Zr$_6$GeP$_2$ (#189) | BEEF-vdW (remark: doubtful: it includes the strain energy of another functional's geometry) | heat of formation -0.9 eV/atom
VGe (#198) | GGA-PBEsol | DOS within ~0.2 eV of E$_F$ 0.533 states/eV per atom | arithmetic mean of the Voigt and Reuss shear moduli 85.75 GPa | Young's modulus (Voigt–Reuss–Hill average) 220.5 GPa | C11 303.7 GPa | C12 105.6 GPa | C44 77.88 GPa
UNiP$_2$ (#129) | BEEF-vdW | DOS within ~0.2 eV of E$_F$ 1.128 states/eV per atom | spin polarization near the Fermi level 66.29 % | max. atomic spin moment m$_s$ 1.707 μB
BaHg$_2$ (#74) | GGA-PBEsol | atomic volume 30 Å3/atom
Fe$_6$GaTl (#123), +1.5% biaxial strain in the (001) plane | r²SCAN | DOS within ~0.2 eV of E$_F$ 0.583 states/eV per atom | spin polarization near the Fermi level -38.84 % | max. atomic spin moment m$_s$ 2.758 μB | orbital moment of the most magnetic element 0.064 μB | strain energy E$_s$ 2.041 meV per atom | average of the two in-plane principal stresses (tension taken as positive) 1.248 GPa
Cs$_2$SeS$_2$ (#36), -1% uniaxial strain along [001] | GGA-PBEsol | directionally averaged hole effective mass (harmonic mean) 2.211 m_0 | strain energy E$_s$ 0.236 meV per atom | σ (uniaxial, tension positive) -0.190 GPa
matlockite-type BiOBr, -4.5% biaxial strain in the (001) plane, other dimensions held | GW (G0W0@PBE) | theoretical smallest valence-to-conduction band gap at the same k-point 4.181 eV | median photon energy hν for optical transitions 7.252 eV [observed: unstrained BiOBr (P4/nmm): smallest direct gap 3.0 eV (293 K, optical absorption)]
YUBi$_2$ (#123) | GGA-PBEsol | atomic volume 30 Å3/atom
In$_7$AlAs$_2$Sb$_6$ (#6) | PET-MAD-S 1.6 (machine-learned potential) | arithmetic mean of the Voigt and Reuss shear moduli 22.72 GPa | Young's modulus (Voigt–Reuss–Hill average) 58.67 GPa | polycrystalline Poisson's ratio ν (Hill average) 0.291 | Vickers hardness (empirical model) 3.430 GPa | longitudinal acoustic velocity (polycrystalline average) 3.757 km s⁻¹ | shear sound speed (polycrystalline) 2.039 km s⁻¹
CsRb$_2$Ag$_3$As$_2$ (#166), -3% biaxial strain in the (0001) plane | GGA-PBEsol | m$_e$* 0.22 m_0
Nb$_{11}$Ru (#71), +1.5% uniaxial strain along [010] | r²SCAN | DOS within ~0.4 eV of E$_F$ 1.083 states/eV per atom | strain energy E$_s$ 2.482 meV per atom | σ (uniaxial, tension positive) 3.093 GPa
Pb$_3$CdS$_2$Se$_2$ (#160), -1.5% biaxial strain in the (11-20) plane | GGA-PBEsol | directionally averaged hole effective mass (harmonic mean) 0.242 m_0 | strain energy E$_s$ 3.398 meV per atom | average of the two in-plane principal stresses (tension taken as positive) -1.404 GPa
3R graphite (C), +2.4% uniaxial strain along [1-100], other dimensions held | DFT-LDA | strain energy E$_s$ 16.24 meV per atom | σ (uniaxial, tension positive) 24.80 GPa
K$_2$Ru$_4$As$_3$P (#38) | GGA-PBEsol (remark: without LO-TO splitting) | top zone-centre optical mode 388 cm⁻¹
Ba$_3$P$_2$O$_2$S$_6$ (#164) | GGA-PBEsol | atomic volume 24 Å3/atom
HfNb$_5$MoN$_7$ (#107) | MACE-MPA-0 (machine-learned potential) | K$_0$ 304 GPa
Fe$_3$ZnCd$_2$ (#123) | SevenNet-l3i5 (machine-learned potential) | C44 68.05 GPa | polycrystalline Poisson's ratio ν (Hill average) 0.351 | longitudinal acoustic velocity (polycrystalline average) 4.506 km s⁻¹ | shear sound speed (polycrystalline) 2.161 km s⁻¹ | elastic Debye temperature θ$_D$ 294.3 K
Mn2Fe3Pt5 (P4/mmm) | MACE-MPA-0 (machine-learned potential) (remark: not the ground state) | lowest ω$_{opt}$(Γ) (< 0 if imaginary) 45.69 cm⁻¹
wurtzite HgS | PET-OMAD-S (machine-learned potential) | heat of formation -0.2 eV/atom [observed: HgS (cinnabar, P3121): formation enthalpy -13.9 kcal/mol (298 K)]
NaTbO$_2$ (#141) | DFT-LDA | max. atomic spin moment m$_s$ 5.883 μB
Al$_6$PAs$_5$ (#146), on the lattice of Ga6PAs5 | HSE06+BSE | median photon energy hν for optical transitions 4.495 eV
TiNbF6 (Fm-3m) | r2SCAN+SOC (remark: doubtful) | theoretical energy band gap 0.0 eV
YPd (#221) | WC | DOS within ~0.2 eV of E$_F$ 0.604 states/eV per atom | avg. Fermi velocity v$_F$ 7.232 10⁵ m/s
CrV$_2$MoO$_6$ (#146), -1.6% biaxial strain in the (0001) plane | r²SCAN (remark: doubtful) | DOS within ~0.2 eV of E$_F$ 0.642 states/eV per atom | spin polarization near the Fermi level -19.08 % | max. atomic spin moment m$_s$ 2.604 μB